Simulation summary

amorphous oxide with a metal composition of In:Ga:Zn = 2:1:1, O atom (of a hydroxyl; neighbours Zn at 2.00 Å (which has 4 O), In at 2.26 Å (5 O), In at 2.40 Å (5 O); H at 0.983 Å; 0.98 Å from the defect) at interstitial H (charge +1; as a hydroxyl; nearest metals Zn at 2.6 Å, In at 2.7 Å, In at 3.0 Å, In at 3.0 Å and In at 3.0 Å), spectrum broadened by 1 eV, photon energies calibrated using the experimental ZnO peak; LAK with a full core hole on r²SCAN geometries (remark: such values missed their lab check; a learned potential made the glass; includes a lasting rearrangement of the glass); onset of the O K-edge absorption (where the cross-section reaches 0.25 Mb) 533.17 eV; centroid of the O K-edge absorption (over 528 to 548 eV) 539.29 eV; peak energy of the O K-edge absorption (the only peak) 537.0 eV
amorphous oxide of In and Ga in the atomic ratio 1:5, O atom (neighbours Ga at 1.85 Å (which has 5 O), Ga at 1.88 Å (4 O), Ga at 2.10 Å (5 O)), non-defective cell, melt-quench realization 6, spectrum broadened by 1 eV, photon energies calibrated using the experimental ZnO peak; r²SCAN with a full core hole (remark: such values missed their lab check; a learned potential made the glass); onset of the O K-edge absorption (where the cross-section reaches 0.25 Mb) 532.31 eV; centroid of the O K-edge absorption (over 528 to 548 eV) 538.85 eV; peak energy of the O K-edge absorption (1st of 2 peaks) 534.0 eV; peak energy of the O K-edge absorption (2nd of 2 peaks) 538.6 eV
amorphous Ga2O3, O atom (of those within 4 Å) whose 1s level changes most at an O vacancy (charge 0); r²SCAN with half a core hole (remark: such values missed their lab check; a learned potential made the glass; some sites include a lasting rearrangement of the glass); onset of the O K-edge absorption (where the cross-section reaches 0.25 Mb, with 1 eV broadening, calibrated to ZnO's measured peak, mean over 33 sites) 532.59 eV; onset of the O K-edge absorption (where the cross-section reaches 0.25 Mb, with 1 eV broadening, calibrated to ZnO's measured peak, lowest of 33 sites) 531.80 eV; onset of the O K-edge absorption (where the cross-section reaches 0.25 Mb, with 1 eV broadening, calibrated to ZnO's measured peak, highest of 33 sites) 533.69 eV; scatter (1σ) of the onset of the O K-edge absorption (over 33 sites) 0.47 eV; onset of the O K-edge absorption (where the cross-section reaches 0.25 Mb, with 1 eV broadening, calibrated to ZnO's measured peak, mean over the 28 sites where it's bonded to 3 Ga) 532.66 eV
non-crystalline InGaZnO4 formed by cooling at 270 kelvin per picosecond, O atom (neighbours Ga at 1.96 Å (which has 5 O), Zn at 2.09 Å (6 O), In at 2.19 Å (6 O), In at 2.23 Å (6 O)), non-defective cell, melt-quench realization 7, spectrum broadened by 1 eV, photon energies calibrated using the experimental ZnO peak; r²SCAN with half a core hole (remark: such values missed their lab check; a learned potential made the glass); onset of the O K-edge absorption (where the cross-section reaches 0.25 Mb) 531.74 eV; centroid of the O K-edge absorption (over 528 to 548 eV) 538.70 eV; peak energy of the O K-edge absorption (1st of 3 peaks) 534.1 eV; peak energy of the O K-edge absorption (2nd of 3 peaks) 537.7 eV; peak energy of the O K-edge absorption (3rd of 3 peaks) 540.3 eV
amorphous In-Zn oxide (In:Zn = 2:1), O atom (neighbours Zn at 1.96 Å (which has 4 O), In at 2.16 Å (5 O), In at 2.31 Å (5 O), In at 2.38 Å (6 O); 2.37 Å from the defect) at an O vacancy (charge +2; the missing O was bonded to 4 In; nearest metals In at 2.0 Å, In at 2.1 Å, In at 2.3 Å, In at 2.6 Å and In at 3.4 Å), 1 eV broadening, energy scale calibrated to ZnO's measured peak; r²SCAN with a full core hole (remark: such values missed their lab check; a learned potential made the glass); onset of the O K-edge absorption (where the cross-section reaches 0.25 Mb) 531.12 eV; centroid of the O K-edge absorption (over 528 to 548 eV) 538.05 eV; peak energy of the O K-edge absorption (1st of 3 peaks) 533.9 eV; peak energy of the O K-edge absorption (2nd of 3 peaks) 537.8 eV; peak energy of the O K-edge absorption (3rd of 3 peaks) 544.1 eV
amorphous Ga-Zn oxide (Ga:Zn = 1:5), O atom (neighbours Ga at 1.80 Å (which has 3 O), Zn at 2.06 Å (4 O), Zn at 2.11 Å (4 O), Zn at 2.16 Å (4 O); 2.41 Å from the defect) at an O vacancy (charge +2; the missing O was bonded to 2 Ga and 1 Zn; nearest metals Ga at 1.9 Å, Zn at 2.2 Å, Zn at 3.3 Å, Zn at 3.5 Å and Zn at 3.5 Å), 1 eV broadening, energy scale calibrated to ZnO's measured peak; LAK with a full core hole on r²SCAN geometries (remark: such values missed their lab check; a learned potential made the glass; includes a lasting rearrangement of the glass); onset of the O K-edge absorption (where the cross-section reaches 0.25 Mb) 530.91 eV; centroid of the O K-edge absorption (over 528 to 548 eV) 538.44 eV; peak energy of the O K-edge absorption (1st of 5 peaks) 532.7 eV; peak energy of the O K-edge absorption (2nd of 5 peaks) 535.2 eV; peak energy of the O K-edge absorption (3rd of 5 peaks) 538.2 eV; peak energy of the O K-edge absorption (4th of 5 peaks) 541.0 eV
amorphous oxide with a metal composition of In:Ga:Zn = 3:2:1, O atom (neighbours In at 2.15 Å (which has 6 O), In at 2.19 Å (6 O), In at 2.24 Å (6 O), In at 2.56 Å (6 O)), non-defective cell, melt-quench realization 3, spectrum broadened by 1 eV, photon energies calibrated using the experimental ZnO peak; r²SCAN with half a core hole (remark: such values missed their lab check; a learned potential made the glass); onset of the O K-edge absorption (where the cross-section reaches 0.25 Mb) 530.93 eV; centroid of the O K-edge absorption (over 528 to 548 eV) 538.13 eV; peak energy of the O K-edge absorption (1st of 3 peaks) 532.9 eV; peak energy of the O K-edge absorption (2nd of 3 peaks) 538.1 eV; peak energy of the O K-edge absorption (3rd of 3 peaks) 547.3 eV
amorphous oxide with a metal composition of In:Ga:Zn = 4:2:3, O atom (of a hydroxyl; neighbours Ga at 1.89 Å (which has 5 O), Zn at 1.93 Å (4 O); H at 0.995 Å; 0.99 Å from the defect) at interstitial H (charge +1; as a hydroxyl; nearest metals Ga at 2.3 Å, Zn at 2.4 Å, Ga at 2.8 Å, In at 3.1 Å and Zn at 3.2 Å), spectrum broadened by 1 eV, photon energies calibrated using the experimental ZnO peak; LAK with a full core hole on r²SCAN geometries (remark: such values missed their lab check; a learned potential made the glass); onset of the O K-edge absorption (where the cross-section reaches 0.25 Mb) 533.95 eV; centroid of the O K-edge absorption (over 528 to 548 eV) 539.37 eV; peak energy of the O K-edge absorption (the only peak) 538.8 eV
amorphous oxide with a metal composition of In:Ga:Zn = 1:2:1, O atom (of a hydroxyl; neighbours Ga at 1.89 Å (which has 4 O), In at 2.23 Å (6 O); H at 0.975 Å; 0.98 Å from the defect) at interstitial H (charge +1; as a hydroxyl; nearest metals Ga at 2.5 Å, In at 2.7 Å, In at 3.0 Å, Zn at 3.0 Å and Ga at 3.1 Å), spectrum broadened by 1 eV, photon energies calibrated using the experimental ZnO peak; r²SCAN with a full core hole (remark: such values missed their lab check; a learned potential made the glass); onset of the O K-edge absorption (where the cross-section reaches 0.25 Mb) 534.07 eV; centroid of the O K-edge absorption (over 528 to 548 eV) 539.40 eV; peak energy of the O K-edge absorption (1st of 3 peaks) 536.8 eV; peak energy of the O K-edge absorption (2nd of 3 peaks) 539.2 eV; peak energy of the O K-edge absorption (3rd of 3 peaks) 545.0 eV
amorphous oxide with a metal composition of In:Ga:Zn = 2:3:1, O atom (neighbours Ga at 1.79 Å (which has 4 O), In at 2.06 Å (6 O)), non-defective cell, melt-quench realization 2, spectrum broadened by 1 eV, photon energies calibrated using the experimental ZnO peak; r²SCAN with a full core hole (remark: such values missed their lab check; a learned potential made the glass); onset of the O K-edge absorption (where the cross-section reaches 0.25 Mb) 530.99 eV; centroid of the O K-edge absorption (over 528 to 548 eV) 538.06 eV; peak energy of the O K-edge absorption (1st of 3 peaks) 533.7 eV; peak energy of the O K-edge absorption (2nd of 3 peaks) 539.4 eV; peak energy of the O K-edge absorption (3rd of 3 peaks) 546.7 eV
amorphous oxide of Ga and Zn in the atomic ratio 1:1, O atom (neighbours Ga at 1.89 Å (which has 4 O), Ga at 1.90 Å (4 O), Zn at 2.14 Å (4 O), Zn at 2.28 Å (5 O)), non-defective cell, melt-quench realization 4, spectrum broadened by 1 eV, photon energies calibrated using the experimental ZnO peak; r²SCAN with half a core hole (remark: such values missed their lab check; a learned potential made the glass); onset of the O K-edge absorption (where the cross-section reaches 0.25 Mb) 532.82 eV; centroid of the O K-edge absorption (over 528 to 548 eV) 538.74 eV; peak energy of the O K-edge absorption (1st of 2 peaks) 535.5 eV; peak energy of the O K-edge absorption (2nd of 2 peaks) 537.4 eV